Calculated properties

| crystal | space group | case | theory | remark | formation energy per atom [eV/atom] |
|---|---|---|---|---|---|
| ordered W0.5Mo0.5S2 | #187 | P-6m2 order with 50% unlike pairs | DFT (LDA) | doubtful: it includes the strain energy of another functional's geometry | -1.1 |
| Zn8S3Se4Te | #123 | - | DFT (r2SCAN) | - | -0.5 |
| Zn2Ni4ZrGe | #123 | - | hybrid DFT (HSE06) | - | -0.3 |
| Fe5Ge | #164 | spins ferromagnetic | DFT (r2SCAN) | doubtful | -0.1 |